Computed values

Q: What does rev-vdW-DF2 give for Sn atom occupying the N lattice site of a freestanding h-BN single layer (remark: depends on the cell's size; not checked against measurements)?
A: The formation energy when neutral (from α-Sn and N2 gas) is 8.20 eV.

Q: What does r²SCAN give for the Al adatom on Al/Ta-terminated D022 Al3Ta(112) (ideal, unreconstructed surface) (remark: this method missed its lab check on pure metals' adatoms; uses lower magnetic states in which it wasn't relaxed)?
A: The migration energy barrier in the [11-1] direction is 0.16 eV, the activation energy for diffusion along [11-1] (formation + migration), stoichiometric crystal at 300 °C is 0.83 eV, the migration energy perpendicular to [11-1] is 0.44 eV and the activation energy Q for diffusion transverse to [11-1], formation plus migration, at exact stoichiometry and 300 °C is 1.11 eV.

Task: estimate the PBE0-D3(BJ)//ωB97X-D3(BJ) result for dissociative ionization of gaseous MoCl5(OH) by electron impact to give MoCl5 + OH⁺ + 2 e⁻ (remark: not checked against measurements).
Answer: thermodynamic threshold energy at 0 K 14.82 eV

Task: estimate the ωB97M-V//PBE0-D3(BJ) result for the gas-phase reaction [BH2(OMe)]2 → 2 BH2(OMe) (remark: not checked against measurements).
Answer: ΔH_diss(298 K) 45.3 kJ mol⁻¹, ΔGr at 298 K and 1 bar -11 kJ mol⁻¹, ΔGr at 500 K and 1 bar -50 kJ mol⁻¹ and ΔGr at 700 K and 1 bar -88 kJ mol⁻¹